We ran r²SCAN+rVV10 with HSE06 band edges on a N-on-S substitution (NS) in monoclinic ZnCu2GeTe3S (space group Cm) (defect formation energy minimized over growth conditions) and found that its formation energy E_f of the defect with charge 0 for a Fermi level at the top of the valence band is 2.21 eV and its formation energy E_f of the defect with charge -1 for a Fermi level at the top of the valence band is 2.26 eV.